Calculated properties

Measurements on undoped HfO2 (phase not stated) find a band gap of 5.6 eV. We ran DFT (PBEsol) on Ni substituting for Hf in cotunnite HfO2 (space group Pnma) (1 in 8) and found that its calculated widest gap near the Fermi level is 2.437 eV and its calculated gap between filled and empty levels is 1.071 eV.